Simulation summary

We ran DFT-PBEsol on AgSnGaF6 [P3] (-1.5% biaxial strain in the (0001) plane) and found that its lowest optical phonon frequency at Γ (imaginary shown as negative) is 72.79 cm⁻¹, its average ε_∞ is 3.247, its mean long-wavelength refractive index is 1.802 and its linear birefringence (e-ray index minus o-ray index) is -0.098.
When Ag₂ZnLu₃Li₃ [P6̄] is calculated with DFT-PBEsol, the bulk elastic modulus is 54 GPa.